{"compound": "Fr3MoF8", "space_group": "I-42m", "method": "r²SCAN+U", "Vzz(Mo) [×10²¹ V/m²]": 12.0, "Mo-site field-gradient asymmetry parameter": 0.00, "size of the Mo NMR quadrupolar coupling CQ [MHz]": 6.40, "highest NQR transition frequency for Mo [MHz]": 1.92}
{"compound": "tetragonal MnGa", "space_group": "I4/mmm, #139", "method": "r²SCAN", "product of resistivity and electron mean free path along the least favourable axis [×10⁻¹⁶ Ω m²]": 18.5}
{"compound": "monoclinic Hf4ZrGa", "space_group": "C2/m, #12", "method": "r²SCAN", "imaginary dielectric function ε2 (interband only) at 3 eV": 15, "imaginary dielectric function ε2 (interband only) at 5 eV": 9.3}
{"compound": "tetragonal Ba2Zn3GaGe4", "space_group": "P-4m2, #115", "method": "r²SCAN", "NN Zn–Ge separation [angstrom]": 2.58, "NN Ga–Ge separation [angstrom]": 2.66, "NN Ba–Ge separation [angstrom]": 3.46}